{"compound": "a-In-Zn-O (cation ratio In:Zn = 1:5)", "system": "O atom (neighbours Zn at 1.92 Å (which has 4 O), Zn at 1.93 Å (4 O), Zn at 1.98 Å (4 O), Zn at 2.11 Å (5 O)), defect-free, melt-quenched sample 6, broadened by 1 eV, energy scale aligned to the experimental peak of ZnO", "method": "LAK with a full core hole on r²SCAN geometries", "remark": "not checked against measurements; a learned potential made the glass", "σ_peak (O K-edge absorption, 1st of 3 peaks) [Mb]": 0.86, "O K-edge XANES peak height (absolute cross section, 2nd of 3 peaks) [Mb]": 0.80, "σ_abs at the 3rd of 3 O K-edge peaks [Mb]": 0.60}
{"compound": "amorphous Ga-Zn oxide (Ga:Zn = 1:5)", "system": "O atom (neighbours Ga at 1.85 Å (which has 4 O), Zn at 1.95 Å (4 O), Zn at 1.98 Å (4 O), Zn at 2.29 Å (5 O)), defect-free, quenched sample 6, 1 eV broadening, energy scale calibrated to ZnO's measured peak", "method": "r²SCAN with a full core hole", "remark": "not checked against measurements; a learned potential made the glass", "σ_peak (O K-edge absorption, 1st of 3 peaks) [Mb]": 1.13, "O K-edge XANES peak height (absolute cross section, 2nd of 3 peaks) [Mb]": 1.05, "σ_abs at the 3rd of 3 O K-edge peaks [Mb]": 0.47}
{"compound": "amorphous 1:3:2 indium-gallium-zinc oxide", "system": "O atom (neighbours Ga at 1.80 Å (which has 4 O), Zn at 1.87 Å (4 O), Zn at 1.99 Å (3 O)), defect-free, melt-quenched sample 8, broadened by 1 eV, energy scale aligned to the experimental peak of ZnO", "method": "LAK with a full core hole on r²SCAN geometries", "remark": "not checked against measurements; a learned potential made the glass", "σ_peak (O K-edge absorption, 1st of 3 peaks) [Mb]": 1.06, "O K-edge XANES peak height (absolute cross section, 2nd of 3 peaks) [Mb]": 0.95, "σ_abs at the 3rd of 3 O K-edge peaks [Mb]": 0.46}
{"compound": "amorphous 2:3:1 indium-gallium-zinc oxide", "system": "O atom (neighbours Ga at 1.91 Å (which has 5 O), In at 2.05 Å (5 O), In at 2.05 Å (5 O)), defect-free, melt-quenched sample 4, broadened by 1 eV, energy scale aligned to the experimental peak of ZnO", "method": "r²SCAN with a full core hole", "remark": "not checked against measurements; a learned potential made the glass", "σ_peak (O K-edge absorption, 1st of 3 peaks) [Mb]": 0.85, "O K-edge XANES peak height (absolute cross section, 2nd of 3 peaks) [Mb]": 1.11, "σ_abs at the 3rd of 3 O K-edge peaks [Mb]": 0.37}
{"compound": "a-In-Ga-O (cation ratio In:Ga = 1:5)", "system": "mean spectrum of 8 random O atoms, defect-free, melt-quenched sample 2, broadened by 1 eV, energy scale aligned to the experimental peak of ZnO", "method": "r²SCAN with half a core hole", "remark": "not checked against measurements; a learned potential made the glass", "σ_peak (O K-edge absorption, 1st of 2 peaks) [Mb]": 1.10, "O K-edge XANES peak height (absolute cross section, 2nd of 2 peaks) [Mb]": 0.92}
{"compound": "amorphous 4:2:3 indium-gallium-zinc oxide", "system": "O atom (of a hydroxyl; neighbours In at 2.17 Å (which has 5 O), In at 2.32 Å (6 O), In at 2.34 Å (6 O); H at 0.974 Å; 0.97 Å from the defect) at interstitial H (charge +1; as a hydroxyl; nearest metals Zn at 2.4 Å, In at 2.4 Å, In at 2.7 Å, In at 2.8 Å and In at 3.0 Å), spectrum broadened by 1 eV, photon energies calibrated using the experimental ZnO peak", "method": "r²SCAN with a full core hole", "remark": "not checked against measurements; a learned potential made the glass", "σ_peak (O K-edge absorption, 1st of 4 peaks) [Mb]": 0.97, "O K-edge XANES peak height (absolute cross section, 2nd of 4 peaks) [Mb]": 1.28, "σ_abs at the 3rd of 4 O K-edge peaks [Mb]": 0.70, "O K-edge NEXAFS peak height (absolute cross section, 4th of 4 peaks) [Mb]": 0.38}
{"compound": "amorphous 2:1:3 indium-gallium-zinc oxide", "system": "O atom (neighbours Ga at 1.93 Å (which has 4 O), In at 2.08 Å (5 O), In at 2.23 Å (6 O); 1.95 Å from the defect) at an O vacancy (charge +2; the missing O was bonded to 3 In and 1 Zn; nearest metals In at 2.1 Å, In at 2.4 Å, In at 2.7 Å, Zn at 2.8 Å and Zn at 3.4 Å), spectrum broadened by 1 eV, photon energies calibrated using the experimental ZnO peak", "method": "r²SCAN with half a core hole", "remark": "not checked against measurements; a learned potential made the glass; includes a lasting rearrangement of the glass", "σ_peak (O K-edge absorption, 1st of 4 peaks) [Mb]": 1.12, "O K-edge XANES peak height (absolute cross section, 2nd of 4 peaks) [Mb]": 0.95, "σ_abs at the 3rd of 4 O K-edge peaks [Mb]": 0.56, "O K-edge NEXAFS peak height (absolute cross section, 4th of 4 peaks) [Mb]": 0.60}
{"compound": "a-In-Zn-O (cation ratio In:Zn = 1:3)", "system": "O atom (of a hydroxyl; neighbours Zn at 2.06 Å (which has 4 O), Zn at 2.07 Å (4 O), Zn at 2.12 Å (4 O); H at 0.972 Å; 0.97 Å from the defect) at interstitial H (charge +1; as a hydroxyl; nearest metals Zn at 2.3 Å, Zn at 2.4 Å, Zn at 2.5 Å, Zn at 2.8 Å and In at 3.3 Å), spectrum broadened by 1 eV, photon energies calibrated using the experimental ZnO peak", "method": "r²SCAN with a full core hole", "remark": "not checked against measurements; a learned potential made the glass; includes a lasting rearrangement of the glass", "σ_peak (O K-edge absorption, 1st of 3 peaks) [Mb]": 1.30, "O K-edge XANES peak height (absolute cross section, 2nd of 3 peaks) [Mb]": 1.30, "σ_abs at the 3rd of 3 O K-edge peaks [Mb]": 0.42}
{"compound": "a-In-Ga-O (cation ratio In:Ga = 1:2)", "system": "O atom (neighbours Ga at 1.98 Å (which has 6 O), In at 2.12 Å (5 O), In at 2.12 Å (5 O), Ga at 2.34 Å (5 O)), defect-free, melt-quenched sample 2, broadened by 1 eV, energy scale aligned to the experimental peak of ZnO", "method": "r²SCAN with half a core hole", "remark": "not checked against measurements; a learned potential made the glass", "σ_peak (O K-edge absorption, 1st of 4 peaks) [Mb]": 0.76, "O K-edge XANES peak height (absolute cross section, 2nd of 4 peaks) [Mb]": 0.87, "σ_abs at the 3rd of 4 O K-edge peaks [Mb]": 0.66, "O K-edge NEXAFS peak height (absolute cross section, 4th of 4 peaks) [Mb]": 1.01}
{"compound": "amorphous 1:4:1 indium-gallium-zinc oxide", "system": "O atom (neighbours Ga at 1.83 Å (which has 4 O), Ga at 1.88 Å (5 O), Ga at 1.95 Å (5 O)), defect-free, melt-quenched sample 4, broadened by 1 eV, energy scale aligned to the experimental peak of ZnO", "method": "r²SCAN with a full core hole", "remark": "not checked against measurements; a learned potential made the glass", "σ_peak (O K-edge absorption, 1st of 2 peaks) [Mb]": 0.90, "O K-edge XANES peak height (absolute cross section, 2nd of 2 peaks) [Mb]": 0.84}
{"compound": "amorphous 3:2:1 indium-gallium-zinc oxide", "system": "O atom (neighbours Ga at 1.96 Å (which has 5 O), Zn at 1.97 Å (4 O), Zn at 2.04 Å (5 O), In at 2.32 Å (6 O)), defect-free, melt-quenched sample 3, broadened by 1 eV, energy scale aligned to the experimental peak of ZnO", "method": "r²SCAN with half a core hole", "remark": "not checked against measurements; a learned potential made the glass", "σ_peak (O K-edge absorption, 1st of 3 peaks) [Mb]": 0.93, "O K-edge XANES peak height (absolute cross section, 2nd of 3 peaks) [Mb]": 1.18, "σ_abs at the 3rd of 3 O K-edge peaks [Mb]": 0.48}
{"compound": "a-In-Ga-O (cation ratio In:Ga = 2:1)", "system": "O atom (neighbours Ga at 1.80 Å (which has 4 O), In at 2.05 Å (6 O), In at 2.11 Å (6 O)), defect-free quenched model 1 in its rearranged, lower-energy state, convolved with a 1 eV broadening function, energy axis calibrated on the observed ZnO peak", "method": "r²SCAN with half a core hole", "remark": "not checked against measurements; a learned potential made the glass", "σ_peak (O K-edge absorption, 1st of 2 peaks) [Mb]": 1.04, "O K-edge XANES peak height (absolute cross section, 2nd of 2 peaks) [Mb]": 1.11}
{"compound": "amorphous In-Ga-Zn oxide (In:Ga:Zn = 1:2:1)", "system": "O atom (neighbours Zn at 1.97 Å (which has 5 O), In at 2.06 Å (5 O), In at 2.12 Å (6 O)), defect-free, quenched sample 7, 1 eV broadening, energy scale calibrated to ZnO's measured peak", "method": "r²SCAN with a full core hole", "remark": "not checked against measurements; a learned potential made the glass", "σ_peak (O K-edge absorption, 1st of 4 peaks) [Mb]": 0.83, "O K-edge XANES peak height (absolute cross section, 2nd of 4 peaks) [Mb]": 0.77, "σ_abs at the 3rd of 4 O K-edge peaks [Mb]": 0.61, "O K-edge NEXAFS peak height (absolute cross section, 4th of 4 peaks) [Mb]": 0.45}
{"compound": "underdense amorphous InGaZnO4 of density 5.53 g/cm³", "system": "O atom (neighbours Ga at 1.80 Å (which has 4 O), In at 2.13 Å (5 O), In at 2.20 Å (5 O); 2.74 Å from the defect) at an O vacancy (charge 0; the missing O was bonded to 2 In and 2 Ga; nearest metals Ga at 1.8 Å, In at 1.9 Å, Ga at 2.4 Å, In at 2.6 Å and Ga at 3.4 Å), spectrum broadened by 1 eV, photon energies calibrated using the experimental ZnO peak", "method": "r²SCAN with half a core hole", "remark": "not checked against measurements; a learned potential made the glass", "σ_peak (O K-edge absorption, 1st of 3 peaks) [Mb]": 0.98, "O K-edge XANES peak height (absolute cross section, 2nd of 3 peaks) [Mb]": 1.16, "σ_abs at the 3rd of 3 O K-edge peaks [Mb]": 0.50}
{"compound": "amorphous 1:1:2 indium-gallium-zinc oxide", "system": "O atom (neighbours Ga at 1.85 Å (which has 4 O), Ga at 1.87 Å (4 O), Zn at 1.89 Å (4 O); 3.71 Å from the defect) at an O vacancy (charge 0; the missing O was bonded to 2 Ga and 1 Zn; nearest metals Zn at 1.5 Å, Ga at 1.8 Å, Ga at 2.1 Å, Zn at 3.1 Å and Zn at 3.3 Å), spectrum broadened by 1 eV, photon energies calibrated using the experimental ZnO peak", "method": "r²SCAN with half a core hole", "remark": "not checked against measurements; a learned potential made the glass; includes a lasting rearrangement of the glass", "σ_peak (O K-edge absorption, 1st of 3 peaks) [Mb]": 1.61, "O K-edge XANES peak height (absolute cross section, 2nd of 3 peaks) [Mb]": 0.58, "σ_abs at the 3rd of 3 O K-edge peaks [Mb]": 0.56}
{"compound": "amorphous 10:1:1 indium-gallium-zinc oxide", "system": "O atom (neighbours In at 2.09 Å (which has 5 O), In at 2.22 Å (6 O), In at 2.24 Å (6 O), In at 2.25 Å (6 O)), defect-free, melt-quenched sample 5, broadened by 1 eV, energy scale aligned to the experimental peak of ZnO", "method": "r²SCAN with a full core hole", "remark": "not checked against measurements; a learned potential made the glass", "σ_peak (O K-edge absorption, 1st of 2 peaks) [Mb]": 1.30, "O K-edge XANES peak height (absolute cross section, 2nd of 2 peaks) [Mb]": 0.86}
{"compound": "amorphous Ga-Zn oxide (Ga:Zn = 5:1)", "system": "O atom (of a hydroxyl; neighbours Ga at 1.89 Å (which has 4 O), Zn at 2.02 Å (4 O), Zn at 2.20 Å (5 O); H at 1.007 Å; 1.01 Å from the defect) at interstitial H (charge +1; as a hydroxyl; nearest metals Ga at 2.4 Å, Zn at 2.5 Å, Zn at 2.5 Å, Ga at 2.6 Å and Ga at 2.8 Å), 1 eV broadening, energy scale calibrated to ZnO's measured peak", "method": "r²SCAN with half a core hole", "remark": "not checked against measurements; a learned potential made the glass", "σ_peak (O K-edge absorption, 1st of 3 peaks) [Mb]": 0.76, "O K-edge XANES peak height (absolute cross section, 2nd of 3 peaks) [Mb]": 1.23, "σ_abs at the 3rd of 3 O K-edge peaks [Mb]": 1.66}
{"compound": "a-Ga-Zn-O (cation ratio Ga:Zn = 1:2)", "system": "O atom (neighbours Ga at 1.86 Å (which has 4 O), Zn at 2.02 Å (3 O), Zn at 2.03 Å (5 O), Zn at 2.15 Å (4 O); 2.67 Å from the defect) at an O vacancy (charge 0; the missing O was bonded to 1 Ga and 3 Zn; nearest metals Zn at 1.5 Å, Ga at 1.7 Å, Zn at 2.2 Å, Zn at 2.2 Å and Zn at 3.3 Å), spectrum broadened by 1 eV, photon energies calibrated using the experimental ZnO peak", "method": "r²SCAN with half a core hole", "remark": "not checked against measurements; a learned potential made the glass", "σ_peak (O K-edge absorption, 1st of 2 peaks) [Mb]": 1.13, "O K-edge XANES peak height (absolute cross section, 2nd of 2 peaks) [Mb]": 1.04}
{"compound": "amorphous In-Ga-Zn oxide (In:Ga:Zn = 5:1:3)", "system": "O atom (of a hydroxyl; neighbours Zn at 2.10 Å (which has 5 O), In at 2.16 Å (6 O), In at 2.23 Å (5 O); H at 0.977 Å; 0.98 Å from the defect) at interstitial H (charge +1; as a hydroxyl; nearest metals Zn at 2.4 Å, Zn at 2.5 Å, Zn at 2.5 Å, In at 2.6 Å and In at 2.7 Å), 1 eV broadening, energy scale calibrated to ZnO's measured peak", "method": "LAK with a full core hole on r²SCAN geometries", "remark": "not checked against measurements; a learned potential made the glass; the structure isn't a minimum in HSE06; includes a lasting rearrangement of the glass", "σ_peak (O K-edge absorption, 1st of 3 peaks) [Mb]": 1.42, "O K-edge XANES peak height (absolute cross section, 2nd of 3 peaks) [Mb]": 0.85, "σ_abs at the 3rd of 3 O K-edge peaks [Mb]": 0.71}
{"compound": "amorphous 5:1:6 indium-gallium-zinc oxide", "system": "O atom (neighbours In at 2.09 Å (which has 5 O), Zn at 2.15 Å (4 O), Zn at 2.16 Å (5 O), In at 2.26 Å (6 O)), defect-free, melt-quenched sample 5, broadened by 1 eV, energy scale aligned to the experimental peak of ZnO", "method": "r²SCAN with half a core hole", "remark": "not checked against measurements; a learned potential made the glass", "σ_peak (O K-edge absorption, 1st of 4 peaks) [Mb]": 1.27, "O K-edge XANES peak height (absolute cross section, 2nd of 4 peaks) [Mb]": 0.79, "σ_abs at the 3rd of 4 O K-edge peaks [Mb]": 0.83, "O K-edge NEXAFS peak height (absolute cross section, 4th of 4 peaks) [Mb]": 0.53}